Within r2SCAN+D3(BJ), TiSiO4 (titanium orthosilicate) (Cmmm) is found to have a hole mass (harmonic mean over directions) of 1.733 m_e, a shear modulus (Hill average) of 162.4 GPa and a Young's modulus (Hill average) of 407.1 GPa.

Within GLLB-SC, rock-salt sodium iodide is found to have a hole mass (harmonic mean over directions) of 0.896 m_e.